## γ-Ta2Ba4O9 (space group #176), Cl_O, 12i site at (0.11, 0.36, 0.61), under the growth conditions most favorable for the defect
r²SCAN with HSE06 band edges results
remark: further charges may be stable
defect formation energy at mid-gap: 0.62 eV

## barium tungstate-II, F_O, crystallographic site 4e at (0.14, 0.75, 0.71), synthesis conditions most favoring the defect
r²SCAN with HSE06 band edges results
remark: further charges may be stable
defect formation energy at mid-gap: -0.41 eV

## MgGe2O5 (space group P-1), Ge on Mg's site, in the growth that favours it most
r²SCAN with HSE06 band edges results
remark: further charges may be stable
defect formation energy at mid-gap: 0.13 eV

## 1T-platinum(IV) sulfide, Mn_Pt, in the growth limit that most favours this defect
r²SCAN+rVV10 with HSE06 band edges results
defect formation energy at mid-gap: 0.38 eV

## titanium tin oxide TiSnO3 (space group #11), vanadium-on-Ti substitution, in the growth limit that most favours this defect
r²SCAN+rVV10 with HSE06 band edges results
remark: further charges may be stable
defect formation energy at mid-gap: 0.18 eV

## Ga3AlO6 (space group P-1), Cl on O's site, site 2i at 0.23 0.33 0.39, in the growth that favours it most
r²SCAN with HSE06 band edges results
remark: further charges may be stable
defect formation energy at mid-gap: 0.62 eV

## CaGeO3 (calcium metagermanate) (space group #88), Sb_Ge, 8d site (0, 0, 0.5), growth conditions most favorable to the defect
r²SCAN with HSE06 band edges results
defect formation energy at mid-gap: -0.32 eV

## HfGe2O6 (space group #15), Sb_Ge, in the growth limit that most favours this defect
r²SCAN with HSE06 band edges results
defect formation energy at mid-gap: 1.07 eV